Computed values

| crystal | space group | system | functional | distance between Ta and its nearest neighbor O in the +5 charge state [Å] | distance between Ta and its nearest neighbor O in the +4 charge state [Å] | distance between Ta and its nearest neighbor O in the +3 charge state [Å] | distance between Ta and its nearest neighbor O in the +2 charge state [Å] | distance between Ta and its nearest neighbor O in the +1 charge state [Å] | distance between Ta and its nearest neighbor O in the 0 charge state [Å] |
|---|---|---|---|---|---|---|---|---|---|
| cubic Sc2O3 | Ia-3 | interstitial Ta | hybrid DFT (HSE06) | 1.95 | 1.99 | 2.04 | 2.13 | 2.15 | 2.19 |